NiCu₂ [P3̄m1] by r²SCAN+rVV10 => cell volume per atom 11 Å³/atom